Calculated properties

PET-OMAD-S (machine-learned potential) gives Al2PtTi6 (#189) a softest optical mode frequency at q = 0 (negative if unstable) of 114.9 cm⁻¹. DFT-HSE06 gives C15 TaV2 (under uniaxial strain of -3% in the [110] direction) a softest optical mode frequency at q = 0 (negative if unstable) of 123.5 cm⁻¹. DFT-PBEsol predicts that InRuSc2 (#123) (under 3 GPa) has a softest optical mode frequency at q = 0 (negative if unstable) of 115.3 cm⁻¹. DFT-PBEsol predicts that MoNiPtV (#47) has a softest optical mode frequency at q = 0 (negative if unstable) of 122.8 cm⁻¹, an electron-phonon coupling constant λ of 0.529 and an electron mean free path λ (300 K) of 5.241 nm.